DFT results

## ζ-niobium(V) oxide, point defect Rh_Nb
r²SCAN results
remark: this charge state isn't settled
shortest Rh–O bond length, q = +4: 1.76 Å
off-center displacement of Rh (charge state +4): 0.63 Å